Relaxed structures from a DFT study of these cases:
- interstitial F in NbN (P-6m2)
- a neutral N vacancy in NbN (P-6m2)
- F trapped at a vacancy of N in NbN (P-6m2)
- a neutral Nb vacancy in NbN (P-6m2)
- F trapped at a vacancy of Nb in NbN (P-6m2)
- F migration by the interstitial mechanism in NbN (P-6m2)

They can include metastable forms, forms that only their symmetry keeps from distorting, and reference structures, such as a clean host or a free molecule. Many lattices were held, and may come from another functional. Learned potentials proposed many of the starting structures, and made any amorphous part.

A supercell (1 F, 64 N and 64 Nb atoms), relaxed in r2SCAN:
129
Lattice="0 0 11.5943 11.8915 0 0 -5.9458 10.2983 0" pbc="T T T"
Nb 5.98 -0.001 0
Nb 8.884 0 0
F 1.486 0.858 0
Nb 4.474 2.582 0
Nb 7.432 2.579 0
Nb 10.391 2.582 0
Nb 1.486 2.793 0.001
Nb 5.951 5.146 0
Nb 8.914 5.146 0
Nb -0.017 5.178 0
Nb 2.991 5.178 0
Nb -1.47 7.693 0
Nb 1.486 7.723 0
Nb 4.443 7.693 0
Nb 7.432 7.706 0
Nb -2.784 10.189 0
Nb 5.756 10.188 -0.001
N 5.953 1.723 1.451
N 8.91 1.723 1.451
N -0.08 1.763 1.499
N 3.053 1.763 1.499
N -1.497 4.294 1.451
N 1.486 4.332 1.459
N 4.468 4.294 1.451
N 7.432 4.29 1.452
N -2.975 6.855 1.451
N 0 6.866 1.458
N 2.971 6.866 1.458
N 5.947 6.855 1.451
N -4.46 9.347 1.5
N -1.452 9.42 1.459
N 1.486 9.439 1.458
N 4.424 9.419 1.459
Nb 5.954 0 2.906
Nb 8.911 0 2.905
Nb 1.487 2.578 2.894
Nb 4.47 2.58 2.908
Nb 7.432 2.576 2.901
Nb 10.395 2.58 2.908
Nb 5.948 5.147 2.901
Nb 8.917 5.147 2.901
Nb -0.005 5.155 2.906
Nb 2.978 5.155 2.906
Nb -1.483 7.716 2.906
Nb 1.487 7.723 2.905
Nb 4.457 7.716 2.906
Nb 7.432 7.711 2.908
Nb -2.97 10.296 2.894
Nb 5.943 10.296 2.894
N 0 1.716 4.346
N 2.971 1.716 4.346
N 1.486 4.29 4.347
N 2.971 6.866 4.35
N -4.46 9.441 4.346
N -1.488 9.44 4.346
N 4.459 9.44 4.347
N 5.948 1.713 4.352
N 8.915 1.714 4.352
N -1.487 4.295 4.352
N 4.458 4.294 4.352
N 7.432 4.29 4.351
N -2.97 6.864 4.352
N 0 6.866 4.35
N 5.942 6.864 4.352
N 1.486 9.438 4.35
Nb 0.001 -0.001 5.797
Nb 2.972 -0.001 5.797
Nb 5.945 -0.001 5.797
Nb 8.919 -0.001 5.797
Nb -1.486 2.574 5.797
Nb 1.487 2.573 5.797
Nb 4.459 2.574 5.797
Nb 7.432 2.573 5.797
Nb -2.972 5.149 5.797
Nb 0 5.147 5.797
Nb 2.973 5.147 5.797
Nb 5.945 5.149 5.797
Nb -4.459 7.723 5.797
Nb -1.487 7.723 5.797
Nb 1.487 7.723 5.797
Nb 4.46 7.723 5.797
N 0 1.715 7.248
N 2.971 1.716 7.248
N 5.948 1.713 7.242
N 8.915 1.713 7.242
N -1.487 4.294 7.242
N 1.486 4.29 7.247
N 4.458 4.294 7.242
N 7.432 4.29 7.243
N -2.97 6.864 7.242
N 0 6.866 7.244
N 2.971 6.866 7.244
N 5.942 6.864 7.242
N -4.46 9.441 7.248
N -1.488 9.44 7.248
N 1.486 9.438 7.244
N 4.459 9.44 7.247
Nb 5.953 0 8.688
Nb 8.911 0 8.688
Nb 1.487 2.577 8.7
Nb 4.47 2.58 8.686
Nb 7.432 2.576 8.693
Nb 10.395 2.579 8.686
Nb 5.948 5.147 8.693
Nb 8.917 5.147 8.693
Nb -0.004 5.154 8.689
Nb 2.978 5.154 8.689
Nb -1.483 7.716 8.688
Nb 1.487 7.723 8.69
Nb 4.456 7.716 8.688
Nb 7.432 7.711 8.686
Nb -2.97 10.296 8.7
Nb 5.942 10.296 8.7
N 5.953 1.722 10.143
N 8.91 1.722 10.143
N -0.081 1.762 10.095
N 3.053 1.762 10.095
N -1.497 4.294 10.143
N 1.486 4.331 10.136
N 4.468 4.294 10.143
N 7.432 4.29 10.142
N -2.975 6.855 10.143
N 0 6.866 10.136
N 2.971 6.866 10.136
N 5.947 6.855 10.143
N -4.46 9.347 10.095
N -1.452 9.42 10.135
N 1.486 9.438 10.136
N 4.423 9.419 10.135

A supercell (1 F, 63 N and 64 Nb atoms), relaxed in r2SCAN:
128
Lattice="0 0 11.5943 11.8915 0 0 -5.9458 10.2983 0" pbc="T T T"
Nb 5.946 0 0
Nb 5.946 5.148 0
Nb -1.487 7.722 0
Nb 1.487 7.722 0
F 0 1.715 1.449
N 2.951 1.727 1.449
N 5.946 1.719 1.449
N 8.941 1.727 1.449
N -1.486 4.264 1.449
N 1.486 4.264 1.449
N 4.463 4.292 1.449
N 7.429 4.292 1.449
N -2.976 6.862 1.449
N 0 6.858 1.449
N 2.976 6.862 1.449
N 5.946 6.86 1.449
N -1.492 9.442 1.449
N 1.492 9.442 1.449
N -4.481 9.452 1.449
N 4.481 9.452 1.449
Nb 2.968 0.002 2.899
Nb 5.946 0 2.898
Nb 8.924 0.002 2.899
Nb 1.531 2.599 2.947
Nb 4.464 2.575 2.899
Nb 7.428 2.575 2.899
Nb 10.361 2.599 2.947
Nb 0 5.142 2.899
Nb 5.946 5.148 2.898
Nb 2.977 5.151 2.899
Nb 8.915 5.151 2.899
Nb -1.487 7.722 2.898
Nb 1.487 7.722 2.898
Nb 4.459 7.718 2.899
Nb 7.433 7.717 2.899
Nb 5.946 10.246 2.947
N 0 1.715 4.348
N 5.946 1.717 4.346
N 4.462 4.291 4.348
N 7.429 4.291 4.348
N -2.974 6.864 4.346
N 0 6.861 4.345
N 2.974 6.864 4.346
N 5.946 6.861 4.348
N -1.489 9.441 4.345
N 1.49 9.441 4.345
N 2.98 1.722 4.351
N 8.911 1.722 4.351
N -1.496 4.293 4.351
N 1.496 4.293 4.351
N -4.462 9.429 4.351
N 4.462 9.429 4.351
Nb -1.487 2.574 5.805
Nb 1.487 2.574 5.805
Nb 4.462 2.575 5.799
Nb 7.429 2.575 5.799
Nb 2.976 5.15 5.799
Nb 5.946 5.148 5.797
Nb 8.916 5.15 5.799
Nb 0 5.15 5.8
Nb -1.486 7.723 5.796
Nb 1.486 7.723 5.796
Nb 4.459 7.719 5.799
Nb 7.433 7.719 5.799
Nb -5.946 10.297 5.805
Nb -2.971 10.296 5.8
Nb 0 10.297 5.796
Nb 2.971 10.296 5.8
N 0 1.715 7.246
N 2.975 1.715 7.246
N 5.946 1.714 7.246
N 8.916 1.714 7.246
N -1.487 4.292 7.246
N 1.487 4.292 7.246
N 4.46 4.29 7.246
N 7.431 4.29 7.246
N -2.972 6.865 7.246
N 0 6.865 7.246
N 2.972 6.865 7.246
N 5.946 6.864 7.246
N -4.458 9.437 7.246
N -1.486 9.439 7.246
N 1.486 9.439 7.246
N 4.457 9.437 7.246
Nb -1.487 2.574 8.688
Nb 1.487 2.574 8.687
Nb 4.462 2.575 8.693
Nb 7.429 2.575 8.693
Nb 5.946 5.148 8.695
Nb 8.916 5.15 8.693
Nb 0 5.15 8.692
Nb 2.976 5.15 8.693
Nb -1.486 7.723 8.696
Nb 1.486 7.723 8.696
Nb 4.459 7.719 8.693
Nb 7.433 7.719 8.693
Nb -5.946 10.297 8.687
Nb -2.971 10.296 8.692
Nb 0 10.297 8.696
Nb 2.971 10.296 8.692
N 0 1.715 10.145
N 2.98 1.722 10.141
N 5.946 1.717 10.147
N 8.911 1.722 10.141
N -1.496 4.293 10.141
N 1.496 4.293 10.141
N 4.462 4.291 10.145
N 7.429 4.291 10.144
N -2.974 6.864 10.147
N 0 6.861 10.147
N 2.974 6.864 10.147
N 5.946 6.861 10.144
N -4.462 9.429 10.141
N -1.489 9.441 10.148
N 1.49 9.441 10.147
N 4.462 9.429 10.141
Nb 1.53 2.599 11.545
Nb 10.361 2.598 11.545
Nb 5.946 10.246 11.545
Nb 2.968 0.002 11.593
Nb 8.924 0.002 11.593
Nb 4.464 2.575 11.593
Nb 7.428 2.575 11.593
Nb 0 5.142 11.593
Nb 2.977 5.151 11.593
Nb 8.915 5.151 11.593
Nb 4.459 7.718 11.593
Nb 7.433 7.718 11.593

A supercell (1 F, 64 N and 63 Nb atoms), relaxed in r2SCAN:
128
Lattice="0 0 11.5943 11.8915 0 0 -5.9458 10.2983 0" pbc="T T T"
Nb 5.947 0.004 0
Nb -1.446 2.556 0
Nb 1.444 2.555 0
Nb 4.451 2.571 0
Nb 7.441 2.571 0
Nb -2.97 5.144 0
Nb 0 5.14 0
Nb 2.97 5.143 0
Nb 5.946 5.167 0
Nb -1.479 7.722 0
Nb 1.48 7.723 0
Nb -4.401 7.758 0
Nb 4.401 7.758 0
F 5.946 9.055 0
Nb -2.983 10.267 0
Nb 2.985 10.267 0
N 2.966 1.71 1.438
N 5.946 1.723 1.446
N 8.926 1.71 1.438
N -1.494 4.285 1.437
N 1.493 4.283 1.437
N 4.46 4.295 1.443
N 7.431 4.294 1.443
N -2.966 6.863 1.437
N 0 6.859 1.444
N 2.966 6.863 1.437
N -1.47 9.446 1.441
N 1.47 9.447 1.441
N -0.001 1.823 1.49
N 5.946 6.857 1.464
N -4.275 9.404 1.564
N 4.274 9.401 1.564
Nb 0.001 0.005 2.771
Nb 5.946 0.006 2.898
Nb -1.479 2.584 2.896
Nb 1.478 2.584 2.896
Nb 4.461 2.582 2.898
Nb 7.431 2.581 2.898
Nb -2.972 5.148 2.897
Nb 2.973 5.148 2.897
Nb 0 5.151 2.898
Nb 5.946 5.155 2.899
Nb -4.44 7.732 2.9
Nb -1.476 7.719 2.9
Nb 1.477 7.719 2.9
Nb 4.441 7.732 2.9
Nb -2.943 10.295 2.915
Nb 2.945 10.294 2.915
N 0 1.703 4.329
N 5.946 1.724 4.348
N -1.486 4.291 4.348
N 1.485 4.291 4.348
N 4.458 4.296 4.348
N 7.433 4.295 4.347
N 0 6.861 4.348
N 4.467 9.45 4.338
N -4.467 9.45 4.338
N 2.974 1.724 4.356
N 8.917 1.724 4.356
N -2.969 6.867 4.35
N 2.97 6.867 4.351
N 5.946 6.872 4.351
N -1.479 9.436 4.355
N 1.479 9.437 4.355
Nb 0.001 0.002 5.797
Nb 2.971 0.004 5.797
Nb 5.947 0.001 5.797
Nb 8.922 0.004 5.797
Nb -1.485 2.57 5.797
Nb 1.486 2.57 5.797
Nb 4.458 2.58 5.797
Nb 7.434 2.58 5.797
Nb 0 5.146 5.797
Nb -2.971 5.151 5.797
Nb 2.972 5.152 5.797
Nb 5.946 5.157 5.797
Nb -4.461 7.731 5.797
Nb -1.485 7.723 5.797
Nb 1.486 7.723 5.797
Nb 4.462 7.732 5.797
N 2.974 1.724 7.238
N 5.946 1.724 7.245
N 8.917 1.724 7.238
N -1.486 4.291 7.245
N 1.485 4.291 7.245
N 4.458 4.296 7.246
N 7.433 4.295 7.247
N -2.969 6.867 7.244
N 0 6.861 7.246
N 2.97 6.867 7.243
N 5.946 6.871 7.242
N -1.479 9.436 7.238
N 1.479 9.437 7.239
N 0 1.703 7.265
N 4.467 9.45 7.256
N -4.467 9.45 7.256
Nb 5.946 0.006 8.696
Nb -1.479 2.583 8.698
Nb 1.478 2.584 8.698
Nb 4.461 2.582 8.696
Nb 7.431 2.581 8.696
Nb -2.972 5.148 8.697
Nb 2.973 5.148 8.697
Nb 0 5.151 8.696
Nb 5.946 5.155 8.695
Nb -4.44 7.732 8.694
Nb -1.476 7.719 8.694
Nb 1.477 7.719 8.694
Nb 4.441 7.731 8.694
Nb -2.943 10.295 8.679
Nb 2.945 10.294 8.679
Nb 0.001 0.004 8.823
N -4.275 9.403 10.03
N 4.274 9.401 10.03
N 5.946 1.723 10.148
N -0.001 1.823 10.104
N 0 6.859 10.15
N 5.946 6.857 10.129
N 2.965 1.71 10.156
N 8.926 1.71 10.156
N -1.494 4.285 10.157
N 1.493 4.283 10.157
N 4.46 4.295 10.151
N 7.431 4.294 10.15
N -2.966 6.863 10.157
N 2.966 6.863 10.157
N -1.47 9.446 10.153
N 1.47 9.447 10.153
